Compound & Space group & Case & Theory & Electronic DOS in a window of about ±0.2 eV centered on the Fermi energy [states/eV per atom] & E_strain [meV per atom] & σ (uniaxial, tension positive) [GPa] \\
\hline
barium gallium hydride BaGa2H2 & P-3m1 & -1.5% uniaxial strain along [0001] & vdW-DF-cx & 0.043 & 0.622 & -0.796 \\